Computed values

Calculations on zinc-blende GaP (F-43m) with r²SCAN yield a shear modulus G of 58 GPa and an E-modulus of 142 GPa. Experiment gives it a shear modulus of 56.5 GPa and a Young's modulus of 140 GPa.
Calculations on triclinic TaTlF8 (P-1) with r²SCAN yield a shear modulus G of 6 GPa and an E-modulus of 16 GPa.
Calculations on tetragonal Nb6Ra4O13 (I4mm) with r²SCAN yield a shear modulus G of 82 GPa and an E-modulus of 209 GPa.
With r²SCAN, we obtain for tetragonal TaGaO4 (I41md) a shear modulus G of 109 GPa and an E-modulus of 283 GPa.
With r²SCAN, we obtain for monoclinic Hf12CuLi23O36 (C2) a shear modulus G of 64 GPa and an E-modulus of 163 GPa.
With r²SCAN, we obtain for Sc3Ni2Si2I (P63/mmc) a shear modulus G of 38 GPa and an E-modulus of 98 GPa.
Calculations on rhombohedral YI3 (R-3) with r2SCAN+rVV10 yield a shear modulus G of 7 GPa and an E-modulus of 18 GPa.
With r²SCAN, we obtain for tetragonal Ba5Sb2O2 (P4/mmm) a shear modulus G of 17 GPa and an E-modulus of 44 GPa.
With r²SCAN, we obtain for rhombohedral SnGaCo (R-3m) a shear modulus G of 38 GPa and an E-modulus of 103 GPa.
Calculations on tetragonal BeCaO2 (I-42d) with r²SCAN yield a shear modulus G of 57 GPa and an E-modulus of 149 GPa.
With r2SCAN+rVV10, we obtain for monoclinic TcMo11Zr5SbO48 (Cm) a shear modulus G of 20 GPa and an E-modulus of 50 GPa.
With r²SCAN, we obtain for Tl2Ba3Mo3Re2O20 (I41/a) a shear modulus G of 17 GPa and an E-modulus of 46 GPa.